Calculated properties

* bare anatase TiO2(101) slab, etch step *Ti + *OH + HBr(g) → *Ti-Br + H2O(g) (HBr turning OH into H2O; once the site has reacted with 1 HBr), 1.16 nm² surface cell: transition-state theory on RPBE//r2SCAN+rVV10 (remark: not checked against measurements; the barrier may be largely the molecule's release from another site; the products lie above the transition state) log10(r/s⁻¹) for barrier crossing per vacant site from the gas at 1 Torr and 250 °C -1.3, log10(r/s⁻¹) for barrier crossing per vacant site from the gas at 1 Torr and 600 °C 0.4, log10 of the elementary-step rate constant in s⁻¹ from the adsorbed state at T = 25 °C 4.6
* α-cristobalite SiO2(101) terminated by 4.9 non-geminal single silanol groups per nm², reaction OH* + aniline → NHPh* + H2O (surface group's replacement), 1.63 nm² surface cell: transition-state theory on ωB97M-V//r2SCAN+rVV10 with a CCSD(T) cluster correction (remark: not checked against measurements) log10(rate/s⁻¹) per free site from the gas at 1 Torr, 100 °C -15.1, log10(rate/s⁻¹) per free site from the gas at 1 Torr, 200 °C -12.0, log10(rate/s⁻¹) per free site from the gas at 1 Torr, 300 °C -10.0, log10(rate/s⁻¹) per free site from the gas at 1 Torr, 400 °C -8.5, log10 k_ads→TS (k in s⁻¹) at 100 °C -12.4, log10 k_ads→TS (k in s⁻¹) at 200 °C -7.2
* Si(111) surface covered with adsorbed chlorine, reaction H(g) + Cl* → HCl(g) (abstraction by a radical) at a surface Si atom, 1.15 nm² surface cell: transition-state theory on RPBE//r2SCAN+rVV10 (remark: r2SCAN+rVV10 missed its lab check on barriers) log10(rate/s⁻¹) per free site from the gas at 1 Torr, 400 °C 4.2, log10(rate/s⁻¹) per free site from the gas at 1 Torr, 600 °C 4.6, log10(rate/s⁻¹) per free site from the gas at 1 Torr, 800 °C 4.9, log10(rate/s⁻¹) per free site from the gas at 1 Torr, 1000 °C 5.2
* hydroxylated β-Ga2O3(010), with 5.8 terminal OH and 5.8 bridging OH per nm², reaction (O)2GaMe* + H2O → (O)2Ga(OH)* + CH4 (co-reactant's ligand exchange; following O-H* + GaMe3 → O-GaMe2* + CH4 and then O-H* + O-GaMe2* → (O)2GaMe* + CH4; the grafted Ga is bonded to two O and two OH of the surface), 1.37 nm² cell: transition-state theory on HSE06-D3(BJ)//r2SCAN+rVV10 (remark: r2SCAN+rVV10 missed its lab check on barriers; a higher saddle may lie on the way; a lower path may exist; the barrier may be largely the molecule's release from another site) log10(rate/s⁻¹) per free site from the gas at 1 Torr, 200 °C -4.0, log10(rate/s⁻¹) per free site from the gas at 1 Torr, 300 °C -3.1, log10(rate/s⁻¹) per free site from the gas at 1 Torr, 400 °C -2.4, log10 k_ads→TS (k in s⁻¹) at 100 °C -6.9, log10 k_ads→TS (k in s⁻¹) at 200 °C -2.7, log10 k_ads→TS (k in s⁻¹) at 300 °C -0.1
* otherwise hydrogen-terminated 4H-SiC(000-1) surface with steps one bilayer high, reaction C2H2(g) → C2H2* (addition to dangling bonds; one C atom bonds to each site) at an atom of a step's edge and a top atom bonded to it (bare Si and bare C), 2.62 nm² surface cell: transition-state theory on HSE06-D3(BJ)//r2SCAN+rVV10 (remark: r2SCAN+rVV10 missed its lab check on barriers) log10(rate/s⁻¹) per free site from the gas at 1 Torr, 1100 °C 3.6, log10(rate/s⁻¹) per free site from the gas at 1 Torr, 1350 °C 3.6, log10(rate/s⁻¹) per free site from the gas at 1 Torr, 1600 °C 3.6, log10 k_ads→TS (k in s⁻¹) at 1100 °C 11.3, log10 k_ads→TS (k in s⁻¹) at 1350 °C 11.4
* H-covered AlN(000-1), reaction In(CH3)3(g) + H* → In(CH3)2* + CH4(g) (exchange with a surface group; the molecule's C atom bonds to the surface group's H atom, and the rest of the molecule stays on the surface) at a surface N atom, H on three top atoms in four, 1.00 nm² cell: transition-state theory on HSE06-D3(BJ)//r2SCAN+rVV10 (remark: not checked against measurements) log10(rate/s⁻¹) per free site from the gas at 1 Torr, 1100 °C 2.3, log10(rate/s⁻¹) per free site from the gas at 1 Torr, 1350 °C 2.1, log10(rate/s⁻¹) per free site from the gas at 1 Torr, 1600 °C 2.0, log10 k_ads→TS (k in s⁻¹) at 1100 °C 9.0, log10 k_ads→TS (k in s⁻¹) at 1350 °C 9.8, log10 k_ads→TS (k in s⁻¹) at 1600 °C 10.4
* otherwise H-terminated Si0.75Ge0.25(001)-(2×1), coherently strained to Si (−1.0% strain), reaction SiHCl3(g) → SiHCl2* + Cl* (dissociative adsorption) at the two atoms of one dimer (bare Si and bare Si), 2.36 nm² surface cell: transition-state theory on HSE06-D3(BJ)//r2SCAN+rVV10 (remark: r2SCAN+rVV10 missed its lab check on barriers; one random arrangement of the alloy) log10(rate/s⁻¹) per free site from the gas at 1 Torr, 400 °C 3.1, log10(rate/s⁻¹) per free site from the gas at 1 Torr, 600 °C 2.8, log10(rate/s⁻¹) per free site from the gas at 1 Torr, 800 °C 2.6, log10(rate/s⁻¹) per free site from the gas at 1 Torr, 1000 °C 2.4, log10 k_ads→TS (k in s⁻¹) at 400 °C 10.7, log10 k_ads→TS (k in s⁻¹) at 600 °C 10.9
* H-covered Si(001)-2×1, with one Ge atom just under the site, reaction Si2H6(g) + H* → SiH3* + SiH4(g) (exchange with a surface group; the molecule's Si atom gives one of its own H atoms to the leaving group, and takes the surface's) at a surface Si atom, 2.36 nm² cell: transition-state theory on HSE06-D3(BJ)//r2SCAN+rVV10 (remark: not checked against measurements) log10(rate/s⁻¹) per free site from the gas at 1 Torr, 400 °C -8.1, log10(rate/s⁻¹) per free site from the gas at 1 Torr, 600 °C -5.6, log10(rate/s⁻¹) per free site from the gas at 1 Torr, 800 °C -4.0, log10(rate/s⁻¹) per free site from the gas at 1 Torr, 1000 °C -2.9, log10 k_ads→TS (k in s⁻¹) at 400 °C -1.1, log10 k_ads→TS (k in s⁻¹) at 600 °C 2.0
* CoCl2(10-14), ligand transfer Cl* + HCOOH → HCOO* + HCl, which hands HCOO to a top Co atom (originally bonded to 5 Cl), 1.49 nm² cell: transition-state theory on HSE06-D3(BJ)//r2SCAN+rVV10 (remark: r2SCAN+rVV10 missed its lab check on barriers; the products lie above the transition state) log10(rate/s⁻¹) per free site, from the gas at 1 Torr and 150 °C -1.8, log10(rate/s⁻¹) per free site, from the gas at 1 Torr and 250 °C -1.3, log10(rate/s⁻¹) per free site, from the gas at 1 Torr and 350 °C -0.9, log10 k_ads→TS (s⁻¹) at 150 °C, adsorbed state as reactant 0.8, log10 k_ads→TS (s⁻¹) at 250 °C, adsorbed state as reactant 3.0, log10 k_ads→TS (s⁻¹) at 350 °C, adsorbed state as reactant 4.5
* 2×1-reconstructed clean Ge(001), reaction Si3H8(g) → SiH(SiH3)2* + H* (dissociative adsorption) at the two atoms of one dimer (bare Ge and bare Ge), 2.56 nm² surface cell: transition-state theory on RPBE//r2SCAN+rVV10 (remark: r2SCAN+rVV10 missed its lab check on barriers) log10(rate/s⁻¹) per free site from the gas at 1 Torr, 300 °C -6.9, log10(rate/s⁻¹) per free site from the gas at 1 Torr, 400 °C -5.9, log10(rate/s⁻¹) per free site from the gas at 1 Torr, 500 °C -5.1
* a-Al2O3 with 7.2 F/nm², ligand transfer F* + SiCl2(CH3)2 → Cl* + SiFCl(CH3)2, which hands Cl to a top Al atom (originally bonded to 2 O and 2 F), 1.11 nm² surface cell: transition-state theory on ωB97M-V//r2SCAN+rVV10 (remark: r2SCAN+rVV10 missed its lab check on barriers; one patch of a glass that a learned potential made; the barrier may be largely the molecule's release from another site; the surface is metastable, as it has a lower form) log10(rate/s⁻¹) per free site, from the gas at 1 Torr and 150 °C -1.3, log10(rate/s⁻¹) per free site, from the gas at 1 Torr and 250 °C -1.0, log10(rate/s⁻¹) per free site, from the gas at 1 Torr and 350 °C -0.9, log10 k_ads→TS (s⁻¹) at 150 °C, adsorbed state as reactant 2.3, log10 k_ads→TS (s⁻¹) at 250 °C, adsorbed state as reactant 4.1, log10 k_ads→TS (s⁻¹) at 350 °C, adsorbed state as reactant 5.3
* otherwise hydrogen-terminated diamond(111), reaction C2H2(g) → C2H2* (addition to dangling bonds; one C atom bonds to the bare site) at a bare C atom, C-H at a neighbouring site, 0.88 nm² periodic surface cell: transition-state theory on HSE06-D3(BJ)//r2SCAN+rVV10 (remark: r2SCAN+rVV10 missed its lab check on barriers) log10(rate/s⁻¹) per free site from the gas at 1 Torr, 700 °C 2.5, log10(rate/s⁻¹) per free site from the gas at 1 Torr, 900 °C 2.7, log10(rate/s⁻¹) per free site from the gas at 1 Torr, 1100 °C 2.9
* F-terminated m-HfO2(-111) (18.3 F nm⁻²), ligand transfer F* + GeCl4 → Cl* + GeFCl3, which hands Cl to a top Hf atom (originally bonded to 5 F and 3 O), 1.31 nm² surface cell: transition-state theory on ωB97M-V//r2SCAN+rVV10 (remark: r2SCAN+rVV10 missed its lab check on barriers; the products lie above the transition state; the starting site has a lower form; the surface is metastable, as it has a lower form) log10(rate/s⁻¹) per free site, from the gas at 1 Torr and 150 °C -6.6, log10(rate/s⁻¹) per free site, from the gas at 1 Torr and 250 °C -5.3, log10(rate/s⁻¹) per free site, from the gas at 1 Torr and 350 °C -4.3, log10 k_ads→TS (s⁻¹) at 150 °C, adsorbed state as reactant -1.1, log10 k_ads→TS (s⁻¹) at 250 °C, adsorbed state as reactant 1.2, log10 k_ads→TS (s⁻¹) at 350 °C, adsorbed state as reactant 2.8
* pristine wurtzite ZnO(10-10), etch step CH3F(g) → CH3 (on 1 O) + F (on 2 Zn) (CH3F breaking its C-F bond), 1.34 nm² surface cell: transition-state theory on r2SCAN+rVV10 (remark: not checked against measurements) log10(r/s⁻¹) for barrier crossing per vacant site from the gas at 1 Torr and 250 °C -8.8, log10(r/s⁻¹) for barrier crossing per vacant site from the gas at 1 Torr and 600 °C -4.0, log10 of the elementary-step rate constant in s⁻¹ from the adsorbed state at T = 25 °C -17.6, log10 of the elementary-step rate constant in s⁻¹ from the adsorbed state at T = 250 °C -4.8, log10 of the elementary-step rate constant in s⁻¹ from the adsorbed state at T = 600 °C 2.0
* fluorinated monoclinic ZrO2(-111), with 18.0 F per nm², ligand transfer F* + GeCl4 → Cl* + GeFCl3, which hands Cl to a top Zr atom (originally bonded to 5 F and 3 O), 1.33 nm² cell: transition-state theory on rev-vdW-DF2//r2SCAN+rVV10 (remark: r2SCAN+rVV10 missed its lab check on barriers; a higher saddle may lie on the way; the products lie above the transition state; the starting site has a lower form; the surface is metastable, as it has a lower form) log10(rate/s⁻¹) per free site, from the gas at 1 Torr and 150 °C -8.0, log10(rate/s⁻¹) per free site, from the gas at 1 Torr and 250 °C -6.4, log10(rate/s⁻¹) per free site, from the gas at 1 Torr and 350 °C -5.2, log10 k_ads→TS (s⁻¹) at 150 °C, adsorbed state as reactant -0.6, log10 k_ads→TS (s⁻¹) at 250 °C, adsorbed state as reactant 1.7, log10 k_ads→TS (s⁻¹) at 350 °C, adsorbed state as reactant 3.2
* GaN(10-10), with one F on each top Ga and one H on each top N, etch step *NH + HCl(g) → Cl (on 1 Ga) + *NH-H (HCl splitting its H-Cl bond), 0.99 nm² cell: transition-state theory on r2SCAN+rVV10 (remark: not checked against measurements) log10(r/s⁻¹) for barrier crossing per vacant site from the gas at 1 Torr and 25 °C -20.7, log10(r/s⁻¹) for barrier crossing per vacant site from the gas at 1 Torr and 250 °C -10.8, log10(r/s⁻¹) for barrier crossing per vacant site from the gas at 1 Torr and 600 °C -5.5, log10 of the elementary-step rate constant in s⁻¹ from the adsorbed state at T = 25 °C -19.3, log10 of the elementary-step rate constant in s⁻¹ from the adsorbed state at T = 250 °C -6.1, log10 of the elementary-step rate constant in s⁻¹ from the adsorbed state at T = 600 °C 0.9